DFT results

With r²SCAN, we obtain for CaNa2O4Si (P2_13) a high-frequency dielectric constant ε∞ (r2SCAN) of 2.68. With r²SCAN, we obtain for O4TaTl3 (Imm2) a high-frequency dielectric constant ε∞ (r2SCAN) of 4.86.